| compound | symmetry | theory | sulfurization energy using H2S [eV per H₂S] |
|---|---|---|---|
| monoclinic NaAg16Hg6RuSi8O32 | C2, monoclinic | DFT (r2SCAN) | -5.77 |